DFT results

- BCl<sub>3</sub> adsorbate on a clean RuO<sub>2</sub>(110) substrate, associative (non-dissociative) adsorption at 0.85 nm⁻²: r2SCAN+rVV10 (remark: the slab's magnetism is unchecked; the slab's magnetism is probably much exaggerated; at best metastable, as a reacted form is lower in r2SCAN+rVV10) shortest bond from adsorbate Cl to surface Ru 2.42 angstrom, shortest bond from adsorbate B to surface O 1.48 angstrom, largest Δd(B-Cl) on adsorption 0.189 angstrom